DFT results

* amorphous Ga2O3, Ga atom (bonded to 6 O; 2.55 Å from the defect) at interstitial H (charge -1; as a hydroxyl; nearest metals Ga at 2.3 Å, Ga at 2.5 Å, Ga at 2.6 Å, Ga at 2.9 Å and Ga at 3.2 Å): HSE06 on r2SCAN geometries (remark: such values missed their lab check; a learned potential made the glass; metals trap two of the electrons, and in HSE06 such forms are almost never as stable as charge +1; includes a lasting rearrangement of the glass) gallium-71 quadrupolar coupling C_Q -9.8 MHz
* low-density non-crystalline InGaZnO4 (mass density 5.53 g/cm³), Ga atom (bonded to 4 O; 3.27 Å from the defect) at an O vacancy holding one H (charge -1; as H on metal; the missing O was bonded to 3 In and 1 Ga; nearest metals Ga at 1.9 Å, In at 2.6 Å, In at 2.7 Å, In at 3.1 Å and Ga at 3.2 Å): HSE06 on r2SCAN geometries (remark: such values missed their lab check; a learned potential made the glass; metals trap two of the electrons, and in HSE06 such forms are almost never as stable as charge +1; includes a lasting rearrangement of the glass) gallium-71 quadrupolar coupling C_Q -14.8 MHz
* gallium zinc oxide (amorphous, 2 Ga per 1 Zn), Ga atom (neighbours O at 1.82, 1.87 and 1.89 Å; H at 1.57 Å; nearest metal Ga at 2.85 Å; 1.57 Å from the defect) at an O vacancy holding one H (charge +1; as H on metal; the missing O was bonded to 2 Ga and 1 Zn; nearest metals Ga at 1.8 Å, Zn at 2.0 Å, Ga at 2.5 Å, Zn at 3.1 Å and Ga at 3.3 Å): LAK on r2SCAN geometries (remark: such values missed their lab check; a learned potential made the glass) gallium-71 quadrupolar coupling C_Q 21.1 MHz, η (EFG) 0.70
* amorphous oxide with a metal composition of In:Ga:Zn = 2:1:1, Ga atom (bonded to 4 O; 2.39 Å from the defect) at interstitial H (charge -1; as a hydroxyl; nearest metals Ga at 2.3 Å, Ga at 2.4 Å, Zn at 2.6 Å, Zn at 2.6 Å and Zn at 2.6 Å): LAK on r2SCAN geometries (remark: such values missed their lab check; a learned potential made the glass; it may ionize in a larger cell; metals trap two of the electrons, and in HSE06 such forms are almost never as stable as charge +1) gallium-71 quadrupolar coupling C_Q 27.4 MHz